| formula | symmetry | method | calculated lowest direct bandgap [eV] | directional harmonic mean hole mass ⟨1/m$_{h}$*⟩⁻¹ [m0] |
|---|---|---|---|---|
| cadmium indium tin nitride (CdIn$_{2}$SnN$_{4}$) | I-42m | HSE06 | 0.600 | 0.194 |
| Be$_{2}$Se$_{2}$TeZn | I-4m2 | HSE06 | 3.123 | 0.319 |